elemental silicon (Si), substitutional rhodium (Rh_{Si}), charge state +1 by r2SCAN meta-GGA → distance of the rhodium atom from its nominal lattice position 0.00 Å